Zr$_2$MoPd (space group Fm-3m); r²SCAN+rVV10; E$_{surf}$ for the lowest-energy termination of the most easily formed face 1.73 J/m²; work function ϕ of the energetically favoured termination of the easiest-to-form crystal face 3.96 eV
TlNb$_6$Te$_8$ (space group P-3); DFT-r2SCAN; E$_{surf}$ for the lowest-energy termination of the most easily formed face 0.21 J/m²
Lu$_4$Ni$_2$PbGe$_4$ (space group C2/m); DFT-r2SCAN; E$_{surf}$ for the lowest-energy termination of the most easily formed face 0.67 J/m²; work function ϕ of the energetically favoured termination of the easiest-to-form crystal face 3.99 eV
Y2AsO (space group Pmmn); r²SCAN+rVV10; E$_{surf}$ for the lowest-energy termination of the most easily formed face 1.15 J/m²; work function ϕ of the energetically favoured termination of the easiest-to-form crystal face 4.08 eV
Sc$_3$MgAu$_4$ (space group R-3m); DFT-r2SCAN; E$_{surf}$ for the lowest-energy termination of the most easily formed face 1.03 J/m²; work function ϕ of the energetically favoured termination of the easiest-to-form crystal face 3.64 eV
CaMgNi$_3$B (space group P6/mmm); r²SCAN+rVV10; E$_{surf}$ for the lowest-energy termination of the most easily formed face 0.97 J/m²; work function ϕ of the energetically favoured termination of the easiest-to-form crystal face 3.39 eV
HfSn (space group P2$_1$3); r²SCAN+rVV10; E$_{surf}$ for the lowest-energy termination of the most easily formed face 0.83 J/m²; work function ϕ of the energetically favoured termination of the easiest-to-form crystal face 4.60 eV
Zr4GaC3 (space group P63/mmc); DFT-r2SCAN; E$_{surf}$ for the lowest-energy termination of the most easily formed face 1.96 J/m²; work function ϕ of the energetically favoured termination of the easiest-to-form crystal face 4.49 eV
Ti$_6$Al$_7$ (space group R-3m); DFT-r2SCAN; E$_{surf}$ for the lowest-energy termination of the most easily formed face 1.54 J/m²; work function ϕ of the energetically favoured termination of the easiest-to-form crystal face 4.72 eV
La3Sn4 (space group Cmcm); DFT-r2SCAN; E$_{surf}$ for the lowest-energy termination of the most easily formed face 0.67 J/m²
CuNb2Te4 (space group P21/m); r²SCAN+rVV10; E$_{surf}$ for the lowest-energy termination of the most easily formed face 0.33 J/m²; work function ϕ of the energetically favoured termination of the easiest-to-form crystal face 5.20 eV
La$_3$SnO (space group Pm-3m); r²SCAN+rVV10; E$_{surf}$ for the lowest-energy termination of the most easily formed face 0.88 J/m²; work function ϕ of the energetically favoured termination of the easiest-to-form crystal face 2.84 eV
Sc$_2$Hf$_3$N$_4$ (space group C2/m); DFT-r2SCAN; E$_{surf}$ for the lowest-energy termination of the most easily formed face 1.54 J/m²; work function ϕ of the energetically favoured termination of the easiest-to-form crystal face 2.81 eV
Ti$_3$ON (space group R3c); DFT-r2SCAN; E$_{surf}$ for the lowest-energy termination of the most easily formed face 1.90 J/m²
AgBiTe (space group C2/m); r²SCAN+rVV10; E$_{surf}$ for the lowest-energy termination of the most easily formed face 0.19 J/m²; work function ϕ of the energetically favoured termination of the easiest-to-form crystal face 4.33 eV
Sc$_{10}$Ge$_3$Sb$_3$ (space group P-62m); DFT-r2SCAN; E$_{surf}$ for the lowest-energy termination of the most easily formed face 0.68 J/m²; work function ϕ of the energetically favoured termination of the easiest-to-form crystal face 3.92 eV
Ba$_4$Pd$_3$Cu (space group Pmm2); DFT-r2SCAN; E$_{surf}$ for the lowest-energy termination of the most easily formed face 0.39 J/m²; work function ϕ of the energetically favoured termination of the easiest-to-form crystal face 2.19 eV
ScNi$_2$In (space group Fm-3m); r²SCAN+rVV10; E$_{surf}$ for the lowest-energy termination of the most easily formed face 1.45 J/m²; work function ϕ of the energetically favoured termination of the easiest-to-form crystal face 4.19 eV
hexagonal Pd$_2$Ge (space group P-62m); DFT-r2SCAN; E$_{surf}$ for the lowest-energy termination of the most easily formed face 1.20 J/m²; work function ϕ of the energetically favoured termination of the easiest-to-form crystal face 4.52 eV
Pd$_5$Cu$_2$Au$_5$ (space group C2/m); DFT-r2SCAN; E$_{surf}$ for the lowest-energy termination of the most easily formed face 1.13 J/m²; work function ϕ of the energetically favoured termination of the easiest-to-form crystal face 5.29 eV
ScZr$_2$N$_3$ (space group Immm); DFT-r2SCAN; E$_{surf}$ for the lowest-energy termination of the most easily formed face 1.57 J/m²; work function ϕ of the energetically favoured termination of the easiest-to-form crystal face 2.01 eV
ScTiNi$_2$Sn$_2$ (space group R3m); DFT-r2SCAN; E$_{surf}$ for the lowest-energy termination of the most easily formed face 1.23 J/m²; work function ϕ of the energetically favoured termination of the easiest-to-form crystal face 4.14 eV
Hf$_6$C (space group P-31m); DFT-r2SCAN; E$_{surf}$ for the lowest-energy termination of the most easily formed face 1.82 J/m²; work function ϕ of the energetically favoured termination of the easiest-to-form crystal face 3.26 eV
lead(II) titanate (PbTiO$_3$) (space group Amm2); r²SCAN+rVV10; E$_{surf}$ for the lowest-energy termination of the most easily formed face 0.66 J/m²
Hf3Tc2Au (space group P4/mmm); DFT-r2SCAN; E$_{surf}$ for the lowest-energy termination of the most easily formed face 1.52 J/m²; work function ϕ of the energetically favoured termination of the easiest-to-form crystal face 4.75 eV
Th2C3 (space group I-43d); DFT-r2SCAN; E$_{surf}$ for the lowest-energy termination of the most easily formed face 1.07 J/m²; work function ϕ of the energetically favoured termination of the easiest-to-form crystal face 2.96 eV
PuCo2B2 (space group I4/mmm); DFT-r2SCAN; E$_{surf}$ for the lowest-energy termination of the most easily formed face 1.08 J/m²
Y$_{15}$C$_{19}$ (space group P4/mnc); DFT-r2SCAN; E$_{surf}$ for the lowest-energy termination of the most easily formed face 1.05 J/m²; work function ϕ of the energetically favoured termination of the easiest-to-form crystal face 2.75 eV
Y$_2$ZnAl$_3$ (space group R-3m); DFT-r2SCAN; E$_{surf}$ for the lowest-energy termination of the most easily formed face 1.30 J/m²
FeCoSn4 (space group I422); DFT-r2SCAN; E$_{surf}$ for the lowest-energy termination of the most easily formed face 0.45 J/m²; work function ϕ of the energetically favoured termination of the easiest-to-form crystal face 4.34 eV
Zr$_4$SiC$_3$ (space group P6$_3$/mmc); DFT-r2SCAN; E$_{surf}$ for the lowest-energy termination of the most easily formed face 1.90 J/m²; work function ϕ of the energetically favoured termination of the easiest-to-form crystal face 3.28 eV
AuGe4 (space group Ccce); DFT-r2SCAN; E$_{surf}$ for the lowest-energy termination of the most easily formed face 0.00 J/m²; work function ϕ of the energetically favoured termination of the easiest-to-form crystal face 4.53 eV